Within HSE06@PBE, GeSi3O8 (Cmmm, orthorhombic) is found to have a computed minimum direct band gap of 5.553 eV.
Within HSE03, a sheet of W2S3Se (Pmn21, orthorhombic) (1L nanosheet) is found to have a computed minimum direct band gap of 2.237 eV.